{"formula": "Bi1 K1 Li2", "sg": "Fm-3m, No. 225", "xc": "r²SCAN+rVV10", "volume [Å³ per atom]": 24}